GGA-PBEsol gives CaLuTeSe [R3m] a directionally averaged resistivity–mean free path product of 19.91 10⁻¹⁶ Ω m², an ab-plane ρ × λ of 16.89 10⁻¹⁶ Ω m², a ρλ product along [001] of 30.97 10⁻¹⁶ Ω m², a VRH Poisson's ratio of 0.250, a longitudinal sound speed in the polycrystalline material of 4.008 km s⁻¹ and a transverse acoustic velocity vT in polycrystalline form of 2.312 km s⁻¹.
GGA-PBEsol gives InPdSc [Cmcm] a directionally averaged resistivity–mean free path product of 13.22 10⁻¹⁶ Ω m², an ab-plane ρ × λ of 17.98 10⁻¹⁶ Ω m², a ρλ product along [001] of 8.644 10⁻¹⁶ Ω m², a VRH Poisson's ratio of 0.371, a longitudinal sound speed in the polycrystalline material of 4.311 km s⁻¹ and a transverse acoustic velocity vT in polycrystalline form of 1.953 km s⁻¹.
GGA-PBEsol predicts that AuAg2Zn [P4/mmm] has a directionally averaged resistivity–mean free path product of 8.938 10⁻¹⁶ Ω m², an ab-plane ρ × λ of 8.864 10⁻¹⁶ Ω m², a ρλ product along [001] of 9.089 10⁻¹⁶ Ω m², a VRH Poisson's ratio of 0.384, a longitudinal sound speed in the polycrystalline material of 3.756 km s⁻¹ and a transverse acoustic velocity vT in polycrystalline form of 1.629 km s⁻¹.
GGA-PBEsol gives MgGaIrCa [R3m] a directionally averaged resistivity–mean free path product of 14.15 10⁻¹⁶ Ω m², an ab-plane ρ × λ of 11.26 10⁻¹⁶ Ω m², a ρλ product along [001] of 29.06 10⁻¹⁶ Ω m², a VRH Poisson's ratio of 0.338, a longitudinal sound speed in the polycrystalline material of 3.638 km s⁻¹ and a transverse acoustic velocity vT in polycrystalline form of 1.800 km s⁻¹.
GGA-PBEsol predicts that Ag2RhBa [R-3m] has a directionally averaged resistivity–mean free path product of 17.53 10⁻¹⁶ Ω m², an ab-plane ρ × λ of 13.21 10⁻¹⁶ Ω m², a ρλ product along [001] of 50.68 10⁻¹⁶ Ω m², a VRH Poisson's ratio of 0.333, a longitudinal sound speed in the polycrystalline material of 3.326 km s⁻¹ and a transverse acoustic velocity vT in polycrystalline form of 1.666 km s⁻¹.
GGA-PBEsol gives Al2AuNb [P4/mmm] a directionally averaged resistivity–mean free path product of 14.31 10⁻¹⁶ Ω m², an ab-plane ρ × λ of 15.40 10⁻¹⁶ Ω m², a ρλ product along [001] of 12.53 10⁻¹⁶ Ω m², a VRH Poisson's ratio of 0.371, a longitudinal sound speed in the polycrystalline material of 4.839 km s⁻¹ and a transverse acoustic velocity vT in polycrystalline form of 2.189 km s⁻¹.
GGA-PBEsol predicts that ordered IrIn0.5Ga0.5 [P4/mmm] has a directionally averaged resistivity–mean free path product of 11.46 10⁻¹⁶ Ω m², an ab-plane ρ × λ of 14.10 10⁻¹⁶ Ω m², a ρλ product along [001] of 8.339 10⁻¹⁶ Ω m², a VRH Poisson's ratio of 0.339, a longitudinal sound speed in the polycrystalline material of 4.561 km s⁻¹ and a transverse acoustic velocity vT in polycrystalline form of 2.253 km s⁻¹.
GGA-PBEsol predicts that CuRh3 [I4/mmm] has a directionally averaged resistivity–mean free path product of 6.193 10⁻¹⁶ Ω m², an ab-plane ρ × λ of 5.143 10⁻¹⁶ Ω m², a ρλ product along [001] of 10.46 10⁻¹⁶ Ω m², a VRH Poisson's ratio of 0.301, a longitudinal sound speed in the polycrystalline material of 5.956 km s⁻¹ and a transverse acoustic velocity vT in polycrystalline form of 3.175 km s⁻¹.
GGA-PBEsol predicts that Cu3La [R-3m] has a directionally averaged resistivity–mean free path product of 11.91 10⁻¹⁶ Ω m², an ab-plane ρ × λ of 9.793 10⁻¹⁶ Ω m², a ρλ product along [001] of 20.98 10⁻¹⁶ Ω m², a VRH Poisson's ratio of 0.342, a longitudinal sound speed in the polycrystalline material of 4.085 km s⁻¹ and a transverse acoustic velocity vT in polycrystalline form of 2.000 km s⁻¹.
GGA-PBEsol predicts that PdBa2Ge [R3m] has a directionally averaged resistivity–mean free path product of 44.12 10⁻¹⁶ Ω m², an ab-plane ρ × λ of 35.71 10⁻¹⁶ Ω m², a ρλ product along [001] of 83.35 10⁻¹⁶ Ω m² and a VRH Poisson's ratio of 0.337.
GGA-PBEsol gives Mo2CGe [R3m] a directionally averaged resistivity–mean free path product of 9.374 10⁻¹⁶ Ω m², an ab-plane ρ × λ of 8.034 10⁻¹⁶ Ω m², a ρλ product along [001] of 14.07 10⁻¹⁶ Ω m², a VRH Poisson's ratio of 0.338, a longitudinal sound speed in the polycrystalline material of 6.138 km s⁻¹ and a transverse acoustic velocity vT in polycrystalline form of 3.037 km s⁻¹.
GGA-PBEsol predicts that Al2GaTi [I4/mmm] has a directionally averaged resistivity–mean free path product of 14.18 10⁻¹⁶ Ω m², an ab-plane ρ × λ of 13.58 10⁻¹⁶ Ω m², a ρλ product along [001] of 15.56 10⁻¹⁶ Ω m², a VRH Poisson's ratio of 0.190, a longitudinal sound speed in the polycrystalline material of 7.072 km s⁻¹ and a transverse acoustic velocity vT in polycrystalline form of 4.375 km s⁻¹.